Simulation summary

| compound | space group | case | method | remark | result |
|---|---|---|---|---|---|
| hydroxylated monoclinic HfO2(-111), with 2.3 terminal OH and 2.3 bridging OH per nm² | - | surface O atom (bonded to 2 H and Hf; donating an H bond to F; 0.5 Å above the adsorbate-free surface's top heavy atom) beside reacted HF (split into F (on Hf) and H (on O)), coverage 0.76 per nm² | r²SCAN on r²SCAN+rVV10 geometries | other products may be lower | Bader charge of O (ground state) -1.33 e; Bader charge of O (with the core hole, counting its charge) -1.02 e |
| IrAl | Pm-3m, No. 221 | freestanding 1.06-nm-thick (110)-oriented thin film, 5 layers of atoms, upper face decorated with ordered nitrogen adatoms (7.9 nm⁻²), J ∥ [001], T = 300 K | PBEsol on rescaled r²SCAN geometries | not checked against measurements | ballistic conductance per width 9.29 G₀/nm; ballistic conductance per cross-sectional area 0.681 ×10¹⁵ S/m²; ratio to the bulk's ballistic conductance per area 1.99; ratio to the bulk's conductivity (at the same constant relaxation time) 1.90; ratio to the clean film's ballistic conductance (along the same crystal direction) 0.849 |
| am-InGaZnO4 | - | 12 O atoms (those within 4 Å of the defect) at an O vacancy holding one H (charge +1; as H on metal; the missing O was bonded to 1 Ga and 2 Zn; nearest metals Zn at 1.9 Å, Zn at 2.1 Å, Ga at 2.1 Å, Zn at 2.8 Å and In at 3.3 Å) | r²SCAN | not checked against measurements; a learned potential made the glass; includes a lasting rearrangement of the glass; without the cell's charged background, about 0.2 eV higher per unit of positive charge | mean initial-state O 1s binding-energy shift (relative to the same atoms without the defect) -0.05 eV |
| the reaction MoF6* → MoF5* + F* on Si-terminated tetragonal MoSi2(112) precovered with 9.7 F per nm² | - | 1.24 nm² cell | r²SCAN+rVV10//rev-vdW-DF2 | the same calculation in rev-vdW-DF2 missed its lab check on clean surfaces' barriers; the barrier may be too high, as the path starts above the reactants' lowest state; the surface itself rearranges; the layer rearranges into a higher form than its reference, and a lower one may exist; may include a further rebuilding of the surface; any barrier to entering the layer is left out | energy of the transition state relative to the gas-phase reactant -0.89 eV |
| OH⁺ + N dissociation channel of gaseous N(OH)⁺ | - | - | ωB97M-V//ωB97X-D3(BJ) | not checked against measurements | dissociation energy at 0 K 6.37 eV |
| CsCl-type RuAl(110) / 4 atomic planes of bcc W(110) / CsCl-type RuAl(110) junction | - | from bottom to top, 2:4:2 cell coincidence, strain no more than 3.9%, close-packed rows aligned | r²SCAN + Landauer transport | this method missed its lab check on sharp joins of pure metals; an idealized interface; it has moments that may be an artifact | specific resistance 6.19 fΩ m²; mean electron reflection probability 89.1 %; Landauer conductance per area 0.1441 ×10¹⁵ S/m² |
| amorphous 2:1:1 indium-gallium-zinc oxide | - | O atom (bonded to 3 In; 3.87 Å from the defect) at interstitial H (charge -1; as H on metal; nearest metals Ga at 1.6 Å, Zn at 2.4 Å, In at 2.7 Å, In at 3.3 Å and In at 3.3 Å) | r²SCAN | such values missed their lab check; a learned potential made the glass; usually not the lowest form at this charge | quadrupole coupling C_Q of ¹⁷O 5.70 MHz; field-gradient asymmetry η 0.10 |
| CF2 on C-type (bixbyite) Y2O3(111) after fluorination to 3.1 bridging F per square nanometre | - | non-dissociative adsorption, θ = 0.52 nm⁻² | r²SCAN+rVV10 | at best metastable, as a reacted form is lower in r2SCAN+rVV10 | shortest bond from adsorbate F to surface Y 2.39 Å; shortest bond from adsorbate C to surface Y 2.44 Å; shortest bond from adsorbate C to surface O 1.35 Å; largest change in C-F bond length on adsorption 0.201 Å |
| gas-phase DEA reaction WF3Cl2 + e⁻ → WF2Cl2 + F⁻ | - | - | ωB97M-V//ωB97X-D3(BJ) | not checked against measurements | thermochemical threshold energy at 0 K 1.42 eV |
| amorphous 2:1:2 indium-gallium-zinc oxide | - | Ga atom (bonded to 4 O; 2.56 Å from the defect) at an O vacancy holding two H (charge +2; as one H on metal and a hydroxyl; the missing O was bonded to 3 In and 1 Ga; nearest metals Ga at 1.8 Å, In at 2.3 Å, In at 2.5 Å, In at 2.5 Å and Ga at 3.6 Å) | LAK on r²SCAN geometries | such values missed their lab check; a learned potential made the glass | quadrupole coupling C_Q of ⁷¹Ga -28.0 MHz |
| corundum-type Ga2O3 | - | germanium-for-gallium substitution (Ge_Ga), charge state +1, free-carrier scattering neglected, defect concentration 1 × 10²⁰ cm⁻³, directionally averaged | HSE06 (partly with r²SCAN force constants) + T-matrix and Boltzmann transport | the same calculation in r2SCAN missed its lab check on dopants that give free carriers; the defect's scattering is probably a little low | lattice thermal conductivity at 200 K 24.3 W/(m K); lattice thermal conductivity at 400 K 10.4 W/(m K); lattice thermal conductivity at 600 K 6.84 W/(m K) |
| AlN | - | magnesium-for-aluminum substitution (Mg_Al), charge 0, spin 1/2, about C3v symmetry, nucleus: Al with 4 N at 1.87 to 1.91 Å, 1.91 Å from the atom with the most spin, mean of 3 alike | DD-PBE0 on HSE06 geometries | the isotropic part lacks core polarization | isotropic ²⁷Al hyperfine coupling a -25.6 MHz; axial ²⁷Al hyperfine coupling b (A∥ = a + 2b) 1.05 MHz |
| C2H5_ads on iridium (111) | - | - | rev-vdW-DF2 | - | net Bader charge on the adsorbate -0.06 e; work function change on adsorption (one adsorbate per 1.03 nm²) -0.39 eV; highest harmonic wavenumber of the adsorbate 2985 cm-1 |
| reaction MoO(PhEt)* → MoO* + PhEt* on Mo(321) | - | PhEt: ethylbenzene | harmonic transition-state theory on rev-vdW-DF2 | this method missed its lab check on barriers | log10 of the forward rate constant in s⁻¹ (200 °C) 4.3; log10 of the forward rate constant in s⁻¹ (300 °C) 5.8; log10 of the forward rate constant in s⁻¹ (400 °C) 6.8; log10 of the backward rate constant in s⁻¹ (300 °C, per site at unit coverages) 6.2 |
| rutile (TiO2) | - | arsenic-for-oxygen substitution (As_O) | DD-RSH-CAM | this charge state isn't settled | distance from the As atom to its nearest neighbour, O (charge +5) 1.73 Å; displacement of the As atom from the lattice site (charge +5) 1.49 Å; distance from the As atom to its nearest neighbour, O (charge +4) 1.72 Å; displacement of the As atom from the lattice site (charge +4) 1.48 Å; distance from the As atom to its nearest neighbour, Ti (charge -1) 2.39 Å; displacement of the As atom from the lattice site (charge -1) 0.63 Å |
| the Σ9 (114)[1-10] symmetric tilt grain boundary in CsCl-type NiAl | - | - | r²SCAN | not checked against measurements | grain boundary energy 1.108 J/m²; excess volume per area 0.34 Å |
| amorphous hydrogenated carbon (a-C:H) containing 36 at.% hydrogen (C96H54 model) | - | one He atom | PBE0-D3(BJ) on r²SCAN+rVV10 geometries | not checked against measurements; the glass is a bond-switching model | solution energy at the lowest site (from the free gas, negative if bound, median over 5 cells) -0.04 eV |
| initially clean bixbyite In2O3(111) with 6.8 adsorbed H atoms per nm² | - | surface area of 1.78 nm² per cell | r²SCAN+rVV10 | a rebuilt layer, which a real surface needn't reach; electrons probably enter the slab's conduction band, so it's sensitive to the cell and method; from a provisional projection | mean H-O ICOHP (added H bonded to 1 O) -9.28 eV; mean H-O bond order ICOBI (added H bonded to 1 O) 0.81 |
| alpha-quartz GeO2 | - | oxygen monovacancy (V_O), in the q = 0 charge state | r²SCAN | the vacancy's electrons may be shared out unevenly | Bader charge of Ge (one atom 3.6 Å from the defect's centre) 2.52 e; Bader charge of O (one atom 3.6 Å from the defect's centre) -1.26 e; Bader charge of O (one atom 5.2 Å from the defect's centre) -1.26 e; Bader charge of O (one atom 5.4 Å from the defect's centre) -1.26 e |
| 4H-SiC | P63mc | Mo on C's site, on the 2b site with 4 Si neighbours at a mean 1.88 Å | HSE06 | - | zero phonon line (hole capture at charge 0) 1.69 eV; relaxation energy (hole capture at charge 0) 0.30 eV; mean phonon energy (hole capture at charge 0) 75 meV; lower bound on the Huang Rhys factor (hole capture at charge 0) 4.0; classical barrier to nonradiative capture (hole capture at charge 0) 1.61 eV; emission peak if radiative (hole capture at charge 0) 1.39 eV |
| amorphous Al2O3 at a coverage of 7.2 OH/nm² after conversion of one O-H* site to O-Ru(EtCp)* by Ru(EtCp)₂ with release of EtCpH | - | reaction Ru(EtCp)* + H2 → RuH(EtCp)* + H* (with that H on an atom that held the fragment), 1.11 nm² surface unit cell, gas-phase pressure of 10 Pa | transition-state theory on HSE06-D3(BJ)//r²SCAN+rVV10 | not checked against measurements; one patch of a glass that a learned potential made; the adsorbed molecule has a nearly broken bond; the product can fall back, so it assumes a further step that takes 1 s; the slab has a lower form | log10 of the net rate per site in s⁻¹, ignoring competing reactions (150 °C) -12.5; log10 of the net rate per site in s⁻¹, ignoring competing reactions (250 °C) -12.1; log10 of the net rate per site in s⁻¹, ignoring competing reactions (350 °C) -11.9; log10 of the net rate per site in s⁻¹, ignoring competing reactions (450 °C) -11.7 |
| cyclo-CH(SiI2)CHCHCHCH_ads at the Si/Ti-terminated Ti5Si3(0001) surface | - | - | RPBE//rev-vdW-DF2 | the same calculation in rev-vdW-DF2 missed its lab check; the surface itself rearranges; its magnetic state may differ from rev-vdW-DF2's; the program warned about an electronic state | formation energy (against HI(g), SiH4(g), CH4(g) and H2(g)) 4.11 eV |
| β-Si3N4 | P63/m, No. 176 | gallium-for-silicon substitution (Ga_Si), charge state -1, free-carrier scattering neglected, defect concentration 1 × 10²⁰ cm⁻³, directionally averaged | PBEsol (partly with r²SCAN force constants) + T-matrix and Boltzmann transport | the same calculation in r2SCAN missed its lab check on dopants that give free carriers; this method makes the pure crystal's conductivity far too high | lattice thermal conductivity at 300 K (with only the defect's mass change) 106 W/(m K) |
| free-standing pristine monolayer h-BN, at 2% biaxial tension | - | - | HSE06+rVV10 on r²SCAN+rVV10 geometries | - | highest filled level relative to the vacuum -6.66 eV; lowest empty level relative to the vacuum -1.05 eV |